Calculated properties

formula, case, theory, remark, mean bond length of Zr [Å], shortest bond of Zr [Å], effective coordination number of Zr, largest displacement of Zr from its ideal site [Å], largest displacement of O from its ideal site [Å]
perovskite SrZrO3 supercell of 8 formula units with 1 Zr replaced by Zn and another 2 by Nb, "lowest in energy of the arrangements tried, relaxed to σ_ij = 0, P-1 space group", r2SCAN+rVV10, not checked against measurements, 2.091, 2.059, 6, 0.00, 0.51